r2SCAN+rVV10 with HSE06 band edges gives Cmcm CaSO4(001) on Pnma Ca2GeO4(101), fit 2 a valence offset (film less substrate) of -1.01 eV and a conduction offset (film less substrate) of 1.75 eV.